Simulation summary

[DFT (LDA)] Pb₂Cd₂S₃Se (R3̄m): calculated energy band gap = 0.33 eV
[r²SCAN+D3(BJ)+SOC] TaNbRu (Fmm2): calculated energy band gap = 0.00 eV
[r²SCAN0] ilmenite cadmium metastannate (R3̄): calculated energy band gap = 3.86 eV [experiment: band gap = 3.07 eV (ilmenite)]
[hybrid DFT (HSE06)] GaAl₅N₃As₃ (P3m1), using the GaAl₅N₃P₃ cell parameters: calculated energy band gap = 0.00 eV
[DD-RSH-CAM+SOC] strontium fluoride (SrF₂) (P6̄2m): calculated energy band gap = 12.87 eV
[DFT (r2SCAN)] Mg₂Zr₂Zn (I4/mmm): calculated energy band gap = 0.00 eV
[hybrid DFT (HSE06)] ZnCd₂ (Fm3̄m): calculated energy band gap = 0.00 eV
[hybrid DFT (HSE06)] CaPd₃Au₂ (Cmmm): calculated energy band gap = 0.00 eV
[HSE06+D3] O1-NiO2 (P-3m1): calculated energy band gap = 2.66 eV
[DFT-PBEsol] HfTi₃CN (Amm2): calculated energy band gap = 0.00 eV
[PBEsol+DMFT] La2Ni2SiAs (P-6m2): calculated energy band gap = 0.00 eV
[HISS+SOC] ScTi2N3 (P-3m1): calculated energy band gap = 0.00 eV
[hybrid DFT (HSE06)] Ta₂W₃Ru₄ (P3̄m1): calculated energy band gap = 0.00 eV
[DFT-PBEsol] ScZrRhCu (F4̄3m): calculated energy band gap = 0.00 eV
[hybrid DFT (HSE06)] In₃GaAl₃P₇ (R3m): calculated energy band gap = 1.85 eV
[hybrid DFT (HSE06)] Rb₂SnBrI₃ (Immm), using the Cs₂SnBrI₃ cell parameters: calculated energy band gap = 1.40 eV
[WC] Cu₂GaAlSe₄ (I4̄), +1.8% [110]/[001] shear strain: calculated energy band gap = 0.40 eV [experiment: unstrained CuAl0.5Ga0.5Se2 (alloy): band gap = 2.21 eV (single crystal, 10 K, from A exciton series, wavelength-modulated reflectivity)]
[hybrid DFT (HSE06)] rhombohedral aluminum carbide (R3̄m), +3% uniaxial strain parallel to [112̄0]: calculated energy band gap = 1.73 eV [experiment: unstrained Al4C3 (R-3m): band gap = 3.0 eV (approximate value)]
[r²SCANh+SOC] BaCaBeSb₂ (Cmc2₁): calculated energy band gap = 0.65 eV
[GW (G0W0 from HSE06)] aluminum antimonide (AlSb) (P4₂/mnm): calculated energy band gap = 1.55 eV [experiment: AlSb (cubic, F-43m): band gap = 1.62 eV (298 K)]
[DFT (r2SCAN)] ZnAlAsS (R3m), on the lattice of ZnAlPS: calculated energy band gap = 1.99 eV
[mBEEF] Hf₃TaSe₆Te₂ (P2/m): calculated energy band gap = 0.00 eV
[DFT (r2SCAN)] Ag₂HgGeSSe₃ (Cm), (001)-plane biaxial strain: +1%, cell clamped out of plane: calculated energy band gap = 0.15 eV
[DD-r²SCANH+SOC] MgZnSi₂P₄ (I4̄), using the CdZnSi₂P₄ cell parameters: calculated energy band gap = 2.22 eV
[hybrid DFT (HSE06)] ordered In₀.₂Ga₀.₈Sb (R3m), pressurized to 6 GPa: calculated energy band gap = 0.89 eV
[optB86b-vdW] Zr₂VMn (R3̄m): calculated energy band gap = 0.00 eV
[DD-r²SCANH] Na2LaBiSe4 (P2/m): calculated energy band gap = 2.52 eV
[hybrid DFT (HSE06)] ScIn3O6 (Pmn21): calculated energy band gap = 2.92 eV
[DFT-PBEsol] NbCoMo₄ (Cmm2), using the NbWMo₄ cell parameters: calculated energy band gap = 0.00 eV
[hybrid DFT (HSE06)] Bi2SiO5 (Cmc21), -3% uniaxial strain along [100]: calculated energy band gap = 3.84 eV
[DFT (r2SCAN)] In₂GaAl₂N₅ (R3m): calculated energy band gap = 1.20 eV
[hybrid DFT (HSE06)] barium carbonate (BaCO₃) (R32): calculated energy band gap = 5.98 eV